DFT results

Formula; Symmetry; Case; Functional; Remark; Mean electron effective mass [electron masses]; experimental value
MgZnSn2O6; R3; -; GGA-PBE; -; 0.23; -
LiLu4ScS8; F-43m; on the lattice of LiLu4AlS8; GGA-PBEsol; -; 0.48; -
InSc2AlN4; P3m1; -; GGA-PBE; -; 0.30; -
tetragonal Mo1 O12 W3; I4mm; uniaxial strain ∥ [110]: -2.4%, transverse dimensions constant; r²SCAN; doubtful; 0.27; -
S3 Se1 W2; -; freestanding sheet, both in-plane lattice constants changed by -1%; GFN1-xTB (tight binding); doubtful; 0.47; -
Ba2ScNbO6; P4/mmm; -; revTPSS; doubtful; 0.42; -
monoclinic Ge1 Mg2 O2 Se2; Cm; -1.5% strain applied along the [010] axis; vdW-DF-C09; -; 0.27; -
Y6ScInN8; P2/m; -0.5% biaxial strain in the (001) plane; PBE+rVV10L; -; 0.23; -
trigonal Al1 Ga3 In2 N6; P31m; -1.5% strain applied along the [1-100] axis; mBJ; -; 0.22; -
orthorhombic Hf1 O8 Ti2 Zr1; Pmmm; +2% biaxial strain in (001), no Poisson relaxation; r²SCAN; doubtful; 1.10; -
trigonal Ge1 O8 Si1 Sn4; P3m1; -; RPBE; doubtful; 0.57; -
rhombohedral Ga1 In1 O3; R-3; -; LDA; -; 0.18; -
monoclinic Ge1 O7 Si1 Y2; C2/m; -; GGA-PBE; -; 0.49; -
Ge1 S2 Se2 Sn1; -; freestanding sheet, uniaxial strain of -1.2% parallel to the shortest primitive vector; GGA-PBEsol; doubtful: the gap is so narrow that the bands may be inverted; 0.38; -
tetragonal Ge1 O4 Si1; I4₁md; +1% strain applied along the [110] axis; GGA-PBEsol; -; 0.34; -
hexagonal silicon dioxide; P6₃22; -; PBE+D3; -; 0.57; SiO2 (amorphous): electron mass = 0.5 m_e (film, tunnelling effective mass, thermally grown thin oxide, Fowler-Nordheim tunnelling)
trigonal Bi1 Ge2 Sb1 Te5; P3m1; -; rVV10; -; 0.14; -
trigonal Al1 Ga1 N2; P3m1; +2% biaxial strain in (0001), no Poisson relaxation; GLLB-SC; -; 0.24; -
tetragonal Al1 O6 Sc1 Y2; P4/mmm; in the La₂ScAlO₆ lattice; GGA-PBE; -; 0.53; -
15R-SiC; R3m; -0.5% uniaxial strain along [0001]; GFN1-xTB (tight binding); -; 0.55; unstrained SiC (15R, R3m): electron mass = 1 m_e
rhombohedral Mg1 S5 Zn4; R3m; -; GGA-PBEsol; -; 0.18; -
rhombohedral Cl9 In5; R-3c; at a pressure of 6 GPa; vdW-DF2; -; 0.51; -
orthorhombic Al3 As2 P1; Imm2; -; r2SCAN+rVV10; doubtful; 0.31; -
rhombohedral Na1 Sb1 Te2; R-3m; -; LDA; -; 0.13; -